Simulation summary

Compound, System, Functional, Remark, Result
surface reaction CHCHCHCCHCH(ads) + O(ads) → CHCHCCHCHC(ads) + OH(ads) on Rh(100), -, rev-vdW-DF2, -, "C–H distance in the transition state, breaking bond 1.35 angstrom; TS H···O distance (bond formation) 1.23 angstrom; imaginary frequency of the transition state (magnitude, rigid slab) 1346 1/cm; net QTAIM charge on the adsorbate in the transition state -1.14 e; ZPE correction to the forward barrier -0.11 eV"
reaction Ir(cod)(Cp)* → Ir(cyclo[CCHCHCHCH])(cod)* + H* on Ir(211) precovered with 5.5 H per nm², "1.82 nm² cell, cod: 1,5-cyclooctadiene", rev-vdW-DF2, "the barrier may be far too high, as the path may not begin at the reactant's lowest pose", "C–H distance in the transition state, breaking bond 1.36 angstrom; imaginary frequency of the transition state (magnitude, rigid slab) 192 1/cm; net QTAIM charge on the adsorbate in the transition state 0.04 e; ZPE correction to the forward barrier -0.26 eV"